hybrid DFT (HSE06) run on TiAl (Pm-3m), on the lattice of FeAl finished: D(E) averaged from about 0.2 eV below to about 0.2 eV above EF = 0.421 states/eV per atom, ⟨vF⟩ = 6.128 10⁵ m/s
hybrid DFT (HSE06) run on L12 Ni3Ge, +1.6% uniaxial strain along [111], other dimensions held finished: D(E) averaged from about 0.2 eV below to about 0.2 eV above EF = 0.361 states/eV per atom, ⟨vF⟩ = 1.826 10⁵ m/s, ΔE vs. the undeformed cell = 3.062 meV atom⁻¹, applied uniaxial stress (σ > 0 for tension) = 5.422 GPa